First-principles data

When interstitial O near the interface of Al2O3 on cation-terminated In0.5Ga0.5As(001) (5.8 Å into the amorphous Al2O3 from interface 1, the upper cation-terminated (001) face of In0.5Ga0.5As against Al2O3, bonded to 2 Al + 1 O at charge 0, bonded to 3 Al at charge -2) is calculated with HSE06 (remark: one site in one model; shallow levels aren't counted; includes a wider rearrangement of the stack), the equilibrium defect charge state across the full band gap of In0.5Ga0.5As is -2 e.